Crystal	Symmetry	Functional	Remark	Result	experiment
orthorhombic Sm3SbO7	Amm2	DFT-r2SCAN	-	hydrostatic piezoelectric coefficient 23.5 pC/N; least principal strain coefficient in a field along the polar axis -11.2 pC/N; largest piezoelectric shear coefficient 41.1 pC/N; largest coupling of a shear thickness vibration 27.5 %	-
cubic OsZrTe	F-43m	DFT-PBE	-	volume 21.4 Å³/atom	-
rhombohedral PrLi2Br3	R3m	r²SCAN+rVV10	4f moments left out	net magnetic moment 0.00 μB/atom	-
orthorhombic Hg3K2Se4	Pbcn	r²SCAN+rVV10	-	density 6.34 g/cm³; energy above competing phases -29 meV/atom; cohesive energy 2.36 eV/atom	density 6.42 g/cm³ (orthorhombic, 153 K, X-ray density)
tetragonal AlGaCl4	I4_1/a	r²SCAN+rVV10	-	density 2.55 g/cm³; energy above competing phases 45 meV/atom; cohesive energy 3.51 eV/atom	-
monoclinic Sn3I8Cl12	C2	r²SCAN+rVV10 with independent particles and HSE06's gap, at 589 nm	-	birefringence at 589 nm, if that lies below the direct gap 1.837; refractive index at 589 nm, if that lies below the direct gap 2.96	-
monoclinic Cd2Li5O4	P2/c	DFT-HSE06	-	calculated band gap 1.94 eV	-
hexagonal Na2Cs3GeAs3	P-62m	at 0 K, r²SCAN+rVV10	-	largest clamped Pockels coefficient r 5.18 pm/V; largest clamped n³r 83.8 pm/V; clamped n³r over the permittivity along the field in the best direction 8.61 pm/V	-
CaSn(AsO4)2	C2/m	r²SCAN with independent particles and HSE06's gap, where absorption reaches 1 per μm	by direct transitions alone, 0.53 eV above the indirect gap	photon energy at which absorption reaches 1 per μm 4.85 eV	-
RbLiBeF4	F-43m	DFT-r2SCAN	-	volume 16.2 Å³/atom	-
tetragonal Ni2CaB2	I4/mmm	DFT-r2SCAN	the magnetic order is undecided	largest atomic moment 0.18 μB; magnetisation 0.08 T; size of the spin polarisation at Fermi level 16 %; lead of parallel spins over the best other order -0.1 meV per magnetic atom	-
delta-Al3Pd2	-	optB86b-vdW	-	net magnetic moment 0.00 μB/atom	-
LiMgH3	Pna21	DFT-r2SCAN	without LO-TO splitting	highest zone-center phonon frequency 1437 cm-1	-
cubic SnAuCaLi	F-43m	DFT-PBEsol	-	density 7.58 g/cm³; states at Fermi level 0.12 per eV per atom	-
orthorhombic Tl2PdSr	Cmcm	r²SCAN+rVV10, from the optical spectrum	-	plasma energy of the free electrons 4.51 eV	-
trigonal SbAsTe3	P-3m1	DFT-r2SCAN	-	hole mass in the heaviest direction 0.44 mₑ; density-of-states mass of the holes 0.45 mₑ; holes' distance to the next band at their edge 0.68 eV; holes' least distance to the next band, among the states near their edge 0.28 eV	-